[r2SCAN meta-GGA] Si3 Y1 [#139]: mean energy for a set of vacant lattice sites = 0.46 eV